Calculated properties

formula & space group & case & method & result \\
\hline
Hf$_{3}$ZrO$_{8}$ & #1 & - & PBE & E$_{f}$ -3.54 eV per atom \\
Hf$_{2}$TaC$_{3}$ & #139 & $\mathrm{V_{Ta}}$[0], 30-site supercell & PBEsol & average DOS within approximately ±0.4 eV of the Fermi level 0.228 states/eV per atom \\